Computed values

IrAl in Pm-3m, No. 221, vacancy-assisted Y migration, Ir-site substitutional–vacancy pair, vacancy also on the Ir site; optB86b-vdW on r2SCAN geometries (remark: the same calculation in r2SCAN missed its lab check; may not be converged with the cell's size; an upper bound); activation energy of diffusion at a fixed vacancy concentration: 3.46 eV
clean GaN(10-10) surface, ordered monolayer of the phosphonic acid C18H39O3P (R-PO(OH)2 → RPO3H* + H*, R = octadecyl, H* on a surface anion), coverage 2.43 molecules nm⁻², 2 per surface cell; rev-vdW-DF2 (remark: this kind of calculation missed its lab check; such changes were mostly too negative; protons moved, so the layer isn't quite the equation's product); change in work function on coating (the step in the vacuum level, with no band bending): 0.68 eV
H-saturated Si(001)-(2×1) surface, reaction Ga(CH3)3(g) + H* → Ga(CH3)2* + CH4(g) (exchange with a surface group; the two bonds swap partners) at a surface Ge atom next to Ge, 2.36 nm² supercell; HSE06-D3(BJ)//r2SCAN+rVV10 with a ωB97M-V cluster correction (remark: not checked against measurements); adsorption energy before reaction (negative if bound): -0.48 eV; reaction energy (from the separated reactants to the separated products): -1.14 eV; reaction energy (from the separated reactants to the adsorbed products, before desorption): -1.34 eV; desorption energy of the gaseous product: 0.20 eV
hydrogen-terminated 4H-SiC(0001) with one Si-H bond per top-layer Si atom, etch step (*C)3Si• + SF4(g) → (*C)3SiF + SF3(g) (the dangling bond taking F from SF4), 0.98 nm² surface cell; r2SCAN+rVV10 (remark: not checked against measurements; on the hexagonally stacked one of this polytype's two terraces); adsorption energy before reaction (negative if bound): -0.35 eV; reaction energy (from the separated reactants to the adsorbed products, before desorption): -2.80 eV